First-principles data

HgCdSTe (space group R3m, no. 160), bismuth on the tellurium site, 1 in 7 / PBE (remark: doubtful: it includes the strain energy of another functional's geometry) / energy of substitution: 1.61 eV
Ga4Se3S (space group P3m1, no. 156), zinc on the gallium site (site 4 of 4), under +2% of biaxial strain in the (0001) plane, 1 in 16 / PBE+D3(BJ) (remark: doubtful: the moment doesn't fit the electron count, so bands are partly filled on this k-mesh) / total spin moment ms of the cell: 0.555 Bohr magnetons / largest single-site spin moment (m_max): 0.024 Bohr magnetons
GeSi2C2Sn (space group P3m1), (11-20) surface, 3.5 Å film / r²SCAN / surface energy per unit area: 0.88 J m⁻²
CrO2, (001) film, about 7 Å thick, with Se for the outermost O / r²SCAN / net spin moment: 0.76 Bohr magnetons per atom
PbCdTe2 (space group R-3m), (11-20) surface, 4.4 Å film / PBE / electron affinity χ: 3.85 eV
AlInPSb (space group P3m1, no. 156), (11-20)-oriented surface, 4.3 Å film / PBE / IP: 5.27 eV
AgLiF2 (space group Pmn21, no. 31) / rSCAN / theoretical min. direct gap: 2.054 eV
AgLi3 (space group P63/mmc, no. 194), (0001)-oriented surface, 4.6 Å film / RPBE / E_vac − EF: 3.29 eV
InAl2N2As (space group P3m1), (11-20) surface, 8.7 Å film / SevenNet-l3i5 (machine-learned potential) / surface energy per unit area: 0.39 J m⁻²
BiSbSe3, neutral antisite antimony on the selenium sublattice (next to 3 Sb) in a sheet, under +1.5% of biaxial strain in its plane, 35-atom cell / PBEsol (remark: doubtful) / total spin moment ms of the cell: 0.446 Bohr magnetons / largest single-site spin moment (m_max): 0.033 Bohr magnetons
As2Se3 (space group C2/m, no. 12), sheet, 1 layer / HSE06@PBE / theoretical min. direct gap: 1.382 eV; vs experiment: bulk As2Se3 (phase not stated): smallest direct gap 2.0 eV (single crystal, 300 K, optical absorption)
Ga3Ru (space group P42/mnm, no. 136), (100)-oriented surface, 6.4 Å film / LDA / surface energy per unit area: 2.20 J m⁻²
Y3Sc2InN6 (space group Pmm2), neutral In-on-Y antisite (site 3 of 3), 24-atom cell / PBEsol / avg. 1NN radial relaxation around the defect (+ outward, − inward): 0.003 angstrom / maximum atomic displacement in the host lattice: 0.069 angstrom
Zn2MgSrRb4F12 (space group I4/mmm, no. 139) / PBE+D4 / formation energy from the elements: -2.94 eV per atom
AlGaIn2N4 (space group R3m, no. 160), (11-20)-oriented surface, 5.0 Å film / SCAN / IP: 5.22 eV
Al2NP (space group P3m1, no. 156), (11-20)-oriented surface, 5.2 Å film / revPBE+D3(BJ) / electron affinity χ: 3.96 eV